Q: What does RPBE//r²SCAN+rVV10 give for the reaction O-Si(OEt)3* + OH → O-Si(OEt)2(OCHMe)* + H2O (hydrogen abstraction by a radical; following O-H* + Si(OEt)4 → O-Si(OEt)3* + EtOH; the grafted Si is bonded to one O of the surface) on α-cristobalite SiO2(101) with 4.9 single silanols per nm² (1.63 nm² cell) (remark: not checked against measurements; no saddle was found)?
A: The overall energy barrier including desorption (largest rise from any state to a subsequent one) is 0.32 eV.

Q: What does BEEF-vdW on rescaled rev-vdW-DF2 geometries give for the Si-terminated (112) slab of tetragonal MoSi2 with Ir substituted at one Si site 2.5 Å below the surface (remark: the same calculation in rev-vdW-DF2 missed its lab check on pure metals)?
A: The substitutional formation energy E_form (Ir supplied by solid iridium, Si removed to solid silicon) is 1.79 eV and the energy of the impurity at this site relative to the same kind of site 4.4 Å deep (negative means more stable here) is -0.85 eV.

Q: What does r²SCAN on HSE06 geometries give for Ru on Zr's site in monoclinic ZrO2 [P21/c] (charge 0, spin 1, about C1 symmetry, nucleus: O with 1 Ru at 2.06 Å and 3 Zr at 2.18 to 2.31 Å, 2.06 Å from the atom with the most spin)?
A: The ¹⁷O quadrupolar coupling constant CQ is -2.70 MHz and the spin-up minus spin-down electron count in the atom's Voronoi cell is 0.082 electrons.

Q: What does r²SCAN + T-matrix and Boltzmann transport give for tungsten substituting for germanium (W(Ge)) in rutile GeO2 (q = +2, defect density 1×10²⁰ cm⁻³, without phonon-carrier scattering, orientational average) (remark: this method missed its lab check on dopants that give free carriers; the defect's scattering is probably a little low)?
A: The relative reduction in κph (300 K) is 33 % and the 300 K thermal resistivity rise due to defects is 9.3 m K/kW.

Q: What does r²SCAN on r²SCAN+rVV10 geometries give for a surface Ti atom (bonded to 5 O, and to O of the adsorbate; 1.2 Å below the adsorbate-free surface's top heavy atom; one of 2 alike) beside reacted acetylacetone (enol) (split into C5H7O2 (on Ti) and H (on O)) on bare rutile TiO2(110) (coverage 0.87 per nm²) (remark: other products may be lower; less sure, as electrons probably drifted into a level that the hole pulls down)?
A: The Bader charge of Ti with the core hole (hole charge included) is 2.12 e.

Q: What does r²SCAN+rVV10//rev-vdW-DF2 give for the reaction Co(tmeda)Cl2* → Co(tmeda)Cl* + Cl* on Si-terminated CoSi2(111) precovered with 2.7 N(CH3)2 per nm² (1.49 nm² cell, tmeda: tetramethylethylenediamine) (remark: the same calculation in rev-vdW-DF2 missed its lab check on clean surfaces' barriers; only an estimate, as no saddle converged)?
A: The energy of the activated complex relative to the reactant in the gas phase is -1.38 eV.

Task: estimate the LDA result for tetragonal (P42/nmc) Hf0.75Zr0.25O2 doped with 3.12 at.% Ti (cation basis) (unstressed, disorder represented by a single Hf23Zr8TiO64 quasirandom cell) (remark: not checked against measurements).
Answer: computed electronic band gap (counting any defect levels) 3.51 eV

Q: What does HSE06 give for molybdenum at an interstitial site (Mo(i)) in corundum (Al2O3) (charge +2, spin 1, about S6 symmetry, nucleus: Al with 6 O at 1.81 to 2.03 Å, 2.88 Å from the atom with the most spin, mean of 6 alike) (remark: the isotropic part lacks core polarization)?
A: The smallest-magnitude principal value of the ²⁷Al hyperfine tensor is 2.66 MHz, the ²⁷Al principal hyperfine constant Aii (middle in magnitude) is 2.79 MHz and the largest-magnitude principal component of A(²⁷Al) is 4.88 MHz.

Task: estimate the RPBE//r²SCAN+rVV10 result for the etch step *YF3 + *O + HF(g) + H2O(g) → *YF3-F + *O-H + H2O(g) (HF splitting its H-F bond over YF3 and O, with H2O as the proton's relay) on fluorinated cubic bixbyite Y2O3(111) with F density 9.3 nm⁻² (1.94 nm² slab model) (remark: not checked against measurements; the surface has many forms, and lower ones may exist).
Answer: activation energy from the adsorbed state 1.26 eV, transition-state energy relative to the separated reactants 0.48 eV and activation energy of the reverse reaction starting from the adsorbed products 0.49 eV

Task: estimate the ωB97M-V/SMD//B3LYP-D4 with 12 explicit outer waters result for the [Y(C2H3O2)2(H2O)5]⁺ cation in water (tricapped trigonal prismatic, singlet, ligand bound by 4 carboxyl O; ligand, in any protonation state: acetate).
Answer: net IAO charge on the outer-sphere waters 0.18 e

Q: What does r²SCAN molecular dynamics give for the recoil ejection of Hf from the surface of bare (-111)-oriented monoclinic HfO2 surface (kick along the outward normal to the Hf atom, which has 6 Hf-O bonds to the surface and lies 0.91 Å below the highest atom, 1.31 nm² cell at 0 K, one trajectory after a recoil of 17.38 eV, the departing fragment being the kicked atoms with any ligands that hung on them, less any that have broken away)?
A: The total on-site magnetic moment of the departing fragment's atoms at 13.65 fs is 0.00 μB, the total on-site magnetic moment of the departing fragment's atoms at 25.26 fs is 0.00 μB, the total on-site magnetic moment of the departing fragment's atoms at 41.1 fs is 0.00 μB, the total on-site magnetic moment of the departing fragment's atoms at 58.99 fs is 0.00 μB, the total on-site magnetic moment of the departing fragment's atoms at 78.66 fs is 0.00 μB and the total on-site magnetic moment of the departing fragment's atoms at 108.3 fs is 0.00 μB.

Task: estimate the harmonic transition-state theory on optB88-vdW//rev-vdW-DF2 result for the reaction Ti(N(CH3)2)2Cl2* → Ti(N(CH3)2)Cl2* + N(CH3)2* on Si-terminated C54-TiSi2(111) precovered with 7.3 CH3 per nm² (lateral cell area: 1.36 nm²) (remark: the same calculation in rev-vdW-DF2 missed its lab check on clean surfaces' barriers; the surface itself rearranges; the layer rearranges into a lower form than its reference; an adsorbed state may be short-lived; the layer has a lower arrangement that the search missed; counts from the reactant's rearranged layer; the top may be too high, as its layer is in a higher form than the reactant's; may include a further rebuilding of the surface; a lower path, on which other bonds change too, may exist; may be too fast, as any rise to the separated fragments isn't counted).
Answer: log10 k_fwd (s⁻¹) at 200 °C -25.2, log10 k_fwd (s⁻¹) at 300 °C -19.2 and log10 k_fwd (s⁻¹) at 400 °C -14.9